Simulation summary

r2SCAN meta-GGA run on Sr2Ni2Rh (space group Immm, no. 71) finished: formation energy = -0.09 eV per atom
r2SCAN meta-GGA run on MnPdAuZn (space group I-4m2) finished: sizes of spin moments (with spin-orbit coupling, Mn) = 4.14 μB
r2SCAN+rVV10 run on RbLiUTe3 (space group Cmcm) finished: nearest neighbours (Li–Te) = 2.72 Å, nearest neighbours (U–Te) = 3.07 Å, nearest neighbours (Rb–Te) = 3.64 Å
r2SCAN meta-GGA run on La3Mg7In2 (space group R-3m, no. 166) finished: plasma frequency = 2.99 eV, rms Fermi velocity = 3.42 ×10⁵ m/s, resistivity times mean free path = 20.2 ×10⁻¹⁶ Ω m², lowest plasma frequency = 2.93 eV, highest plasma frequency = 3.12 eV, resistivity times mean free path along best axis = 18.7 ×10⁻¹⁶ Ω m²
r2SCAN meta-GGA run on FeGeAsO (space group Pmc21) finished: resistivity times mean free path along worst axis = 77.8 ×10⁻¹⁶ Ω m²
r2SCAN shifted to the HSE06 gap run on YNbPt2Sn2 (space group Pmn2_1, no. 31) finished: calculated onset above band gap = 0.60 eV, onset of direct absorption at 10 per μm = 1.77 eV, direct absorption at 589 nm = 43 per μm, efficiency of an ideal solar cell 0.5 μm thick by direct absorption = 17.3 %
r2SCAN meta-GGA run on Ti2Co3Zn2 (space group R-3m, no. 166) finished: electrons per atom (filled shells, Ti 3d) = 3.0, band centre from the Fermi level (filled shells, Ti 3d) = -2.08 eV, electrons per atom (filled shells, Co 3d) = 8.0, band centre from the Fermi level (filled shells, Co 3d) = -1.88 eV, electrons per atom (filled shells, Zn 3d) = 9.9, band centre from the Fermi level (filled shells, Zn 3d) = -7.15 eV
r2SCAN meta-GGA run on GdLuCu2Ge2 (space group P3m1, no. 156), 155Gd Mössbauer resonance finished: isomer shift against a source in SmPd3 (Gd) = 0.51 mm/s, quadrupole coupling (Gd) = -1.09 mm/s, field gradient Vzz (Gd) = -2.48 ×10²¹ V/m², field gradient's asymmetry (Gd) = 0.00
r2SCAN meta-GGA run on Lu3CdN (space group Pm-3m, no. 221) finished: interband ε2 (3 eV) = 12, interband ε2 (5 eV) = 4.9
r2SCAN+U run on Cs2MnO4 (space group Pnma, no. 62) finished: bulk over shear modulus = 2.11, longitudinal sound speed = 3.12 km/s, transverse sound speed = 1.68 km/s, mean sound speed = 1.88 km/s, Debye temperature = 202 K, minimum lattice thermal conductivity = 0.47 W/(m K)
r2SCAN+rVV10 run on PrAs (space group P4/mmm, no. 123) finished: unscreened plasma energy of free electrons = 3.84 eV, least unscreened plasma energy over polarisations = 2.61 eV, lowest plasmon = 10.62 eV, sunlight absorbed by an opaque piece = 50 %, daylight through a 10 nm film = 28 %, width of hyperbolic range = 0.33 eV
r2SCAN meta-GGA run on Pd8AlGe2 (space group C2/m, no. 12) finished: reflectance (450 nm) = 53 %, reflectance (550 nm) = 55 %, reflectance (633 nm) = 57 %, reflectance (650 nm) = 56 %
r2SCAN+rVV10 run on Ag2GeSbSe4 (space group Pmn21) finished: plasma frequency = 3.60 eV, rms Fermi velocity = 5.10 ×10⁵ m/s, resistivity times mean free path = 20.3 ×10⁻¹⁶ Ω m², lowest plasma frequency = 3.35 eV, highest plasma frequency = 4.06 eV, resistivity times mean free path along best axis = 17.4 ×10⁻¹⁶ Ω m²
r2SCAN meta-GGA run on La2Ni2Ge (space group Immm, no. 71) finished: mean Bader basin volume (La) = 21.9 Å³, mean Bader basin volume (Ni) = 17.1 Å³, mean Bader basin volume (Ge) = 23.0 Å³
r2SCAN meta-GGA run on Y4Cu3O4S4 (space group I-42m) (remark: metallic, and in good metals electrons carry most of the heat) finished: bulk over shear modulus = 2.18, longitudinal sound speed = 5.30 km/s, transverse sound speed = 2.83 km/s, mean sound speed = 3.16 km/s, Debye temperature = 374 K, minimum lattice thermal conductivity = 0.96 W/(m K)
r2SCAN meta-GGA run on Cu12As4S13 tennantite finished: mean Bader basin volume (Cu) = 13.8 Å³, mean Bader basin volume (As) = 19.7 Å³, mean Bader basin volume (S) = 21.4 Å³